Q: What does DFT (PBEsol) give for TiV2Si6 (space group C222)?
A: The density of states within about 0.2 eV of the Fermi level is 0.334 states/eV per atom.